Simulation summary

| Compound | Symmetry | System | Functional | Remark | Result |
|---|---|---|---|---|---|
| gas-phase oxidative addition of H2O to NiCl2 to form NiH(OH)Cl2 | - | - | PW6B95-D3(BJ)//ωB97X-D3(BJ) | the same calculation in ωB97M-V missed its lab check on transition metals' reaction enthalpies; spin-contaminated; a species has a lower, rearranged form | molar reaction enthalpy ΔrH at T = 298 K 271.3 kJ/mol |
| one V atom on free-standing monolayer h-BN with a four-atom hole (one N and its three neighbours) | - | where it lands | r2SCAN+rVV10 | - | QTAIM charge of V 1.81 e; V magnetic moment (Hirshfeld) 1.53 μB; spin moment of the whole cell (N↑ − N↓) 3 μB; shortest V–N distance d_min 1.84 Å |
| alpha-quartz silica | - | carbon atom occupying an oxygen lattice site (C_{O}), charge +1, spin 1/2, about C1 symmetry, nucleus: Si with 4 O at 1.59 to 1.67 Å, 2.84 Å from the atom with the most spin | DD-PBE0 on HSE06 geometries | this charge is never the stable one | spin density integrated over the atom's Voronoi cell 0.006 electrons |
| baddeleyite-type hafnium oxide | - | interstitial hafnium (Hf_{i}), net spin 0 μB at charge 0 and 1 μB at charge -1 | DFT-HSE06 | such barriers missed their lab check, and real ones can be far lower | classical electron-capture energy barrier from the crossing of the configuration-coordinate curves, initial charge 0 0.04 eV |
| amorphous InGaZnO4 of low density (4.75 g/cm³) | - | In atom (bonded to 5 O; 3.44 Å from the defect) at interstitial H (charge -1; as H on metal; nearest metals Ga at 1.6 Å, Ga at 2.0 Å, Ga at 2.8 Å, Zn at 3.3 Å and In at 3.4 Å) | DFT-r2SCAN | not checked against measurements; a learned potential made the glass; usually not the lowest form at this charge; without the cell's charged background, about 0.2 eV higher per unit of positive charge; with the core hole its sign may differ | initial-state In 1s core-level binding energy shift relative to the In average in the defect-free film 0.13 eV; initial-state contribution to the In 1s binding energy shift, referenced to the same atom with no defect present -0.13 eV |
| bare (110)-oriented molybdenum surface | - | C atom (bonded to H, 2 C and Ru; one of 2 alike) of intact adsorbed RuCp2, coverage 0.89 per nm² | r2SCAN+rVV10 | partly dissociated, with a bond stretched by over 18% | r(C-H) 1.08 Å; smallest bonded C–C distance 1.41 Å; longest C-C bond distance 1.46 Å; r(C-Ru) 2.22 Å; z − z(top heavy atom of the adsorbate-free surface) 3.4 Å |
| HCOOH adsorbed on germanium (100)-(2×1) terminated with one H per dimer atom | - | coverage 0.78 per nm², intact | r2SCAN+rVV10 | - | E_def(surface) 0.01 eV; adsorbate deformation energy 0.01 eV; E_int between the deformed adsorbate and surface -0.36 eV; nonlocal correlation contribution to the adsorption energy (dispersion) -0.17 eV; adsorption-induced change in zero-point energy 0.02 eV; highest harmonic wavenumber of the adsorbate 3505 cm^-1 |
| an interstitial O2 molecule in amorphous In-Ga-Zn oxide (In:Ga:Zn = 2:3:1) | - | at a site beside a void where it rests at charge 0 as a triplet O2 molecule, with O bonded to In at 2.53 Å, and O bonded to no metal | DFT-r2SCAN | a learned potential made the glass; not checked against measurements, and a related check on crystals missed; one site in one model | effective U parameter (correlation energy) 0.17 eV |
| the aqueous cleavage of the Si-N bond of Si(OH)3-NH2 (a cluster model of silicon nitride) by OH⁻ | - | 1 further explicit water, etchant at 1 mol/L, associative path | ωB97M-V/C-PCM//B3LYP-D4 | this method missed its lab check; the change with temperature is unreliable; with so few waters the separated reactants lie too high, so the etchant seems too reactive; ωB97M-V's Si-N barriers are far below those from measured etch rates | per-bond log10 TST rate (rate in s⁻¹) for 1 M etchant at T = 80 °C 6.9 |
| Sb atom inserted into amorphous Si3N4 | - | charge +2, Fermi level at mid-gap, mean over cells' lowest sites | DFT-r2SCAN | not checked against measurements; a learned potential made the glass; the guest binds to a flaw of the glass in some cells | heat of solution relative to bulk Sb 4.29 eV; solution energy relative to a free antimony atom 1.75 eV |
| zinc-blende GaP | F-43m | - | DFT-r2SCAN | - | isotropic on-site force constant of Ga 10.9 eV/Å² |
| anatase (titanium dioxide) | - | cerium atom occupying a titanium lattice site (Ce_{Ti}) | DFT-r2SCAN | - | no. of unpaired electrons for defect charge +3 1; no. of unpaired electrons for defect charge +2 0.0; no. of unpaired electrons for defect charge 0 0.0; local magnetic moment on the Ce atom in charge state +3, within its PAW sphere 0.00 μB |
| gas-phase reaction Nb(OtBu)5 + H2O → Nb(OH)(OtBu)4 + tBuOH | - | - | transition-state theory on ωB97M-V//PBE0-D3(BJ) | not checked against measurements; the saddle lies below the separated products; the reactants first form a complex; the barrier from the reactants' complex may be much higher | log10 of the effective first-order rate constant in s⁻¹ for 100 Pa of coreactant at 200 °C 3.2; log10 of the effective first-order rate constant in s⁻¹ for 100 Pa of coreactant at 300 °C 2.9; log10 of the effective first-order rate constant in s⁻¹ for 100 Pa of coreactant at 400 °C 2.7 |
| rhombohedral Bi3Se4 (bismuth selenide) | R-3m | r2SCAN structure | r2SCAN + Boltzmann transport with a constant relaxation time | this method missed its lab check on Hall coefficients for a constant mean free path; without dispersion, so weakly bound layers or chains may lie too far apart; so anisotropic that a polycrystal's value can lie far from the mean | ordinary low-field Hall coefficient RH for B ∥ a at 295 K (negative for electrons) -17.7 ×10⁻¹⁰ m³/C; weak-field ordinary Hall constant at 295 K for a c-axis field (positive if hole-like) 11.0 ×10⁻¹⁰ m³/C; ordinary RH at 295 K (low-field limit, directional average, negative if electron-like) -8.15 ×10⁻¹⁰ m³/C |
| CaSi | Cmcm | 0.2 at.% excess Ca | r2SCAN + transition-state theory with r2SCAN vibrations | this method missed its lab check on diffusion in compounds; a lower path may exist; uses lower magnetic states in which it wasn't relaxed | activation energy for net-transport (not tracer) diffusion of Si along the b axis at 300 °C 2.62 eV; log10 of the mass-transport (non-tracer) diffusion coefficient of Si along the b axis in cm²/s at 100 °C -40.8; log10 of the mass-transport (non-tracer) diffusion coefficient of Si along the b axis in cm²/s at 300 °C -27.6; log10 of the mass-transport (non-tracer) diffusion coefficient of Si along the b axis in cm²/s at 400 °C -24.3; D0 of Si for net transport (not tracer), ∥ b 2e-05 cm²/s; Va of D_Si parallel to the b-axis (net-transport diffusivity, not tracer) 0.41 atomic volumes |
| bare bixbyite In2O3(111) | - | ligand transfer O* + SOCl2 → O-SOCl* + Cl*, which hands Cl to a top In atom (originally bonded to 5 O), 1.78 nm² cell | HSE06-D3(BJ)//r2SCAN+rVV10 | not checked against measurements; the barrier may be largely the molecule's release from another site; the ligand ends on another atom | ΔE‡ relative to the adsorbed state 0.74 eV; energy of the transition state relative to the isolated reactants -0.38 eV; reverse activation energy 2.33 eV |
| the reaction OCHNCHC(O)O* → CHNCHO* + CO2* on Cu(111) | - | - | harmonic transition-state theory on optB88-vdW//rev-vdW-DF2 | the same calculation in rev-vdW-DF2 missed its lab check on barriers | log10(k1/s⁻¹), forward step, T = 200 °C 4.6; log10(k1/s⁻¹), forward step, T = 300 °C 6.4; log10(k1/s⁻¹), forward step, T = 400 °C 7.6; lg(k_rev/s⁻¹) at 300 °C, site-normalised, unit coverages 7.1 |
| an isolated pair of neutral Sb and I atoms | - | lowest electronic state found, spin-unrestricted | scalar-relativistic r2SCAN | - | net number of unpaired electrons at 0.35 Å 2; net number of unpaired electrons at 0.4 Å 2; net number of unpaired electrons at 0.45 Å 2; net number of unpaired electrons at 0.5 Å 2; net number of unpaired electrons at 0.6 Å 2; net number of unpaired electrons at 0.7 Å 4 |
| gaseous TaClBr4 | - | name: tetrabromochlorotantalum | ωB97X-D3(BJ) | - | zero-point energy 0.133 eV; lowest harmonic vibrational frequency 38 cm^-1; harmonic wavenumber of the highest-frequency mode 378 cm^-1 |
| wurtzite AlN with B on 8.33% of the cation sites, with the dopants filling whole columns along c | - | stress-free, Al44B4N48 cell, uniform polarization reversal through the layered hexagonal structure | DFT-PBEsol | not checked against measurements | ferroelectric switching barrier 285.5 meV per formula unit; energy difference between the reversed and initial states at fixed dopant positions 0.0 meV per formula unit |
| adsorbed layer of chlorine atoms on the Si termination of HfSi(210) (lattice constants a > c > b) | - | 1.07 nm² cell | rev-vdW-DF2 | not checked against measurements; at best metastable in rev-vdW-DF2; may be far too high, as forms that rebuild the surface were set aside | mean formation energy per adsorbate at 13.1 per nm², against Cl2(g) -1.43 eV |
| H-passivated Si(111) (initially one H per top-layer Si) with HCl added at a coverage of 1.7 nm⁻² | - | recoil ejection of SiH2 from the surface, kick along the outward normal to the group SiH2 as a whole, which has 2 Si-Si bonds to the surface and whose Si lies 0.93 Å below the highest atom, 1.15 nm² cell at 0 K, one trajectory after a recoil of 6.658 eV | r2SCAN molecular dynamics | - | normal component of the SiH2 kinetic energy after 8.31 fs 5.87 eV; normal component of the SiH2 kinetic energy after 17.41 fs 4.22 eV; normal component of the SiH2 kinetic energy after 27.21 fs 2.66 eV; normal component of the SiH2 kinetic energy after 41.74 fs 1.23 eV; normal component of the SiH2 kinetic energy after 64.78 fs 0.68 eV |
| single gas-phase pair of neutral F and Te atoms | - | lowest electronic state found, relative to the separate atoms | scalar-relativistic Hartree-Fock | not checked against measurements | interaction energy ΔE_int at 0.5 Å 931.0 eV; interaction energy ΔE_int at 0.6 Å 527.2 eV; interaction energy ΔE_int at 0.7 Å 318.5 eV; interaction energy ΔE_int at 0.8 Å 201.9 eV; interaction energy ΔE_int at 0.9 Å 128.5 eV; interaction energy ΔE_int at 1 Å 77.84 eV |
| Pd3Te2 | Cmcm | r2SCAN structure, axes a < c < b | PBEsol + Boltzmann transport with a constant relaxation time | the same calculation in r2SCAN missed its lab check on Hall coefficients for a constant mean free path; a component's sign depends on the scattering that is assumed; so anisotropic that a polycrystal's value can lie far from the mean | ordinary low-field Hall coefficient RH for B ∥ a at 295 K (negative for electrons) 1.50 ×10⁻¹⁰ m³/C; ordinary RH at 295 K (H ∥ b, low-field limit, negative if electron-like) -0.254 ×10⁻¹⁰ m³/C; weak-field ordinary Hall constant at 295 K for a c-axis field (positive if hole-like) 1.51 ×10⁻¹⁰ m³/C; ordinary RH at 295 K (low-field limit, directional average, negative if electron-like) 0.918 ×10⁻¹⁰ m³/C |
| Si surface vacancy on CrB-structured ZrSi(001) with mixed Si–Zr termination | - | ideal cut | DFT-PBEsol | the same calculation in r2SCAN missed its lab check on pure metals' adatoms; may depend on the cell's size; this ideal face wouldn't be stable in equilibrium | Em (∥ [100]) 1.29 eV; ΔEf + ΔEm for diffusive transport along [100], stoichiometric crystal at 300 °C 3.01 eV; migration barrier across [100] 2.96 eV; Q⊥ (E_f + Em) for diffusion perpendicular to [100], stoichiometric crystal at 300 °C 4.67 eV |
| gaseous Al2Me6⁻ | - | doublet, rearranged, anion of: trimethylaluminium dimer | ωB97X-D3(BJ) | - | Hirshfeld net atomic charge on each aluminum 0.37 e; Hirshfeld atomic spin population of each Al 0.34 |
| Si0.5Ge0.5(100)-(2×1), with one H on each dimer atom | - | etch step H2O2(g) → H2O (near the surface, with no covalent bond to it) + O (on its neighbour Si and a further Si), with the surface's Si-Si parted (the first reaction of H2O2 near the Ge-Si back bond of (*Si)2(*SiH)GeH), at a site where one Si atom starts bonded to Si at 2.35, Ge at 2.38, Ge at 2.40, Ge at 2.41 Å, 1.22 nm² cell | HSE06-D3(BJ)//r2SCAN+rVV10 | r2SCAN+rVV10 missed its lab check on barriers; another bond may react more easily; one random arrangement of the alloy | ΔE‡ relative to the adsorbed state 1.02 eV; energy of the transition state relative to the isolated reactants 0.75 eV; reverse activation energy 5.66 eV; effective barrier, defined as the largest rise from any state to a later state 1.02 eV |
| rhombohedral YOF | R-3m | Si on F's site | r2SCAN with HSE06 band edges | an unsure finite-size correction; the host's gap may be too narrow | ε(3+/5+) − Ev 3.30 eV; Ec − ε(3+/5+) 3.34 eV |
| S replacing Si at the (131) twin boundary of C54-type TiSi2 | - | 1.37 solute atoms per nm², with a the shortest axis and c the longest | DFT-r2SCAN | - | smallest distance between an sulfur atom and any titanium atom 2.46 Å; smallest distance between an sulfur atom and any silicon atom 2.68 Å; Q_Bader of solute S -1.25 e; GB expansion along the plane normal, referenced to the clean GB 0.04 Å |
| gas-phase reaction Ti(OMe)4 + H2O → Ti(OH)(OMe)3 + MeOH | - | - | transition-state theory on r2SCAN-D4//PBE0-D3(BJ) | not checked against measurements; the saddle lies below the separated products; the barrier from the reactants' complex may be much higher | log10 of the effective first-order rate constant in s⁻¹ for 100 Pa of coreactant at 200 °C 1.7; log10 of the effective first-order rate constant in s⁻¹ for 100 Pa of coreactant at 300 °C 1.8; log10 of the effective first-order rate constant in s⁻¹ for 100 Pa of coreactant at 400 °C 1.9 |
| hexagonal MgGa2 intermetallic | P6_3/mmc | r2SCAN structure | DFT-r2SCAN | - | average Fermi velocity 9.29 ×10⁵ m/s |
| polar Pca2₁ phase of HfO2 with 6.25 cat.% Si | - | (001) film at +1% biaxial strain, one quasi-random Hf30Si2O64 cell, lowest unconstrained path found for polarization reversal in 32 formula units | HSE06 on r2SCAN+rVV10 geometries | not checked against measurements; the polar phase is strongly distorted; the path passes a structure below both polar states | ferroelectric switching barrier 1.2 meV per formula unit |